amorphous SiO2 with 4.1 OH per nm², HfCl4 adsorbed on a full inhibitor layer of dichlorodimethylsilane (bound by SiMe2Cl2 + H* → SiC2H6Cl* + HCl; 2.8 per nm²), 1.45 nm² cell by rev-vdW-DF2//r²SCAN+rVV10 (remark: not checked against measurements; one patch of a glass that a learned potential made; the slab has a lower form) -> molecular adsorption energy (negative if bound) -0.37 eV
bare W(110) slab, (cyclopentadienyl)tris(dimethylamido)hafnium adsorbed on a full inhibitor layer of butylphosphonic acid (bound by BuPO3H2 → PC4H10O3* + ½ H2; 5.4 per nm²), 1.48 nm² cell by rev-vdW-DF2//r²SCAN+rVV10 (remark: not checked against measurements) -> molecular adsorption energy (negative if bound) -0.61 eV